Calculated properties

Formula & Symmetry & System & Functional & Remark & Result & experiment \\
\hline
MgZnSi$_2$N$_4$ & P2$_1$ & biaxial ε$_∥$ = -0.75%, (001) plane & GGA-PBEsol & - & electron band mass 0.36 m0 & - \\
LaYbAl$_2$O$_6$ & P$\bar{3}$m1 & - & GGA-PBEsol & 4f levels left out & harmonic mean of the directional hole effective masses 1.686 m0 & - \\
FeAl & Pm-3m & -1% biaxial strain in the (001) plane & GGA-PBE & - & density 5.791 g/cm³; average distance from each atom to its closest neighbor 2.490 Å; minimum distance from Fe to its nearest neighbors 2.490 Å; longest center-to-vertex distance in the Fe coordination polyhedron 2.490 Å; (001) out-of-plane strain 1.156 % & unstrained FeAl (Pm-3m): density = 5.56 g/cm³ \\
TiCoAl2 & Fm-3m & - & MACE-MPA-0 (machine-learned potential) & without LO-TO splitting & highest Γ-point phonon frequency 337 cm-1 & - \\
CrNbCN & R3m & - & revTPSS & doubtful: it includes the strain energy of another functional's geometry & formation energy per atom -0.6 eV per atom & - \\
ordered Ga$_{0.5}$Al$_{0.5}$N & P3m1 & biaxial ε$_∥$ = -1.6%, (11$\bar{2}$0) plane & CHGNet 0.3.0 (machine-learned potential) & - & V/N 11 Å^3/atom & - \\
Hf$_2$ZrTiN$_4$ & Cmmm & P = 8 GPa & GGA-PBEsol & - & density of states within about 0.2 eV of the Fermi energy 0.337 states/eV per atom & - \\
K$_2$PtC$_2$ & P$\bar{3}$m1 & - & GGA-PBE & doubtful & static k value 14 & - \\
Zn2SSe & P3m1 & -1% biaxial strain in the (0001) plane & GGA-PBE & - & (0001) out-of-plane strain 0.570 % & - \\
Ge$_{11}$Si & Cm & - & Tersoff (force field) & - & Θ$_D$ (elastic) 392.3 K & - \\
Sc2InN3 & P-3m1 & - & GGA-PBE & - & density 5.675 g/cm³; average distance from each atom to its closest neighbor 2.273 Å & - \\
Al$_2$Ga$_2$PAs$_3$ & Pm & - & PET-OMat-S (machine-learned potential) & - & formation energy per atom -0.4 eV per atom & - \\
andalusite (Al$_2$SiO$_5$) & - & +4.5% [001] uniaxial strain, lateral dimensions fixed & GGA-PBEsol & - & harmonic mean of the directional hole effective masses 3.073 m0; strain energy 20.74 meV atom⁻¹; uniaxial stress (tension positive) 13.69 GPa & - \\
ordered In$_{0.125}$Al$_{0.875}$N & P3m1 & fixed GaAl$_7$N$_8$ cell & MS2 & - & calculated band gap 1.6 eV & - \\
Si$_2$CGe & Pmn2$_1$ & biaxial ε$_∥$ = -0.75%, (001) plane & GGA-PBE & - & a 3.411 Å; cell length b 7.114 Å; unit-cell edge length c 4.933 Å; density 3.907 g/cm³; average distance from each atom to its closest neighbor 2.022 Å; minimum distance from C to its nearest neighbors 1.913 Å & - \\
Ca$_2$HfZrO$_6$ & P4/mmm & - & r²SCAN & - & V/N 14 Å^3/atom & - \\
Pb$_2$RuNbO$_6$ & P4/mmm & - & SevenNet-0 (machine-learned potential) & without LO-TO splitting & highest Γ-point phonon frequency 618 cm-1 & - \\
Al$_4$CaGe$_4$Lu & P2/m & - & GGA-PBE & - & density of states within about 0.2 eV of the Fermi energy 0.203 states/eV per atom & - \\
zinc-blende Si$_{0.5}$Sn$_{0.5}$ & - & - & MACE-MPA-0 (machine-learned potential) & - & bulk modulus 70 GPa & - \\
Hf4ZrSe10 & P-3m1 & - & rev-vdW-DF2 & - & V/N 25 Å^3/atom & - \\
niccolite (NiAs) & - & - & DFT-LDA & doubtful & mean Fermi velocity ⟨v$_F$⟩ 5.272 10⁵ m/s & - \\
wurtzite Si$_{0.5}$Ge$_{0.5}$ & P6$_3$mc & - & GGA-PBE & - & calculated direct band gap 0.372 eV & - \\
ordered Sn$_{0.1}$Ge$_{0.9}$ & Imm2 & uniaxial strain ∥ [100]: +1.5% & CHGNet 0.3.0 (machine-learned potential) & - & strain energy 0.289 meV atom⁻¹; uniaxial stress (tension positive) 0.284 GPa & - \\
Sn$_3$N$_4$ & I$\bar{4}$3d & - & GLLB-SC & - & electron band mass 0.12 m0 & - \\